Simulation summary

m-HfO$_{2}$($\bar{1}$11) + 0.8 HCl nm⁻² (added to the bare surface), recoil ejection of Cl from the surface, outward normal impulse on an outermost chlorine atom bound to the surface via 3 hafnium neighbors, 1.31 nm² simulation cell at 0 K by r²SCAN => mean length of its Cl-Hf bonds to the surface (before the kick) 3.08 Å, Bader charge of the kicked Cl (before the kick) -0.73 e, mean Bader charge of the Hf bonded to it (before the kick) 2.62 e